Q: What does PET-MAD-S 1.6 (machine-learned potential) give for GaInNb$_{4}$C$_{2}$ (space group P-6m2) (-0.8% biaxial strain in the (0001) plane)?
A: The volume per atom is 15.0 A^3/atom.